DFT results

Within DFT-r2SCAN, Sr₂Ir₂Zn (Immm) is found to have a density ρ of 9.13 g/cm^3, a cohesive energy per atom of 4.22 eV atom⁻¹ and a density of states at the Fermi level of 0.45 per eV per atom. UVN₃ (Pnma) was studied in DFT-PBE, where its volume equals 10.9 Å³ per atom. Within r²SCAN+rVV10, TlPrHgTe₃ (P6₃mc) is found to have a shear modulus μ of 12 GPa and an elastic modulus (E) of 32 GPa. Within HSE06+D3, Hg₃AsS₄Cl (P6₃mc) is found to have a volume of 23.4 Å³ per atom.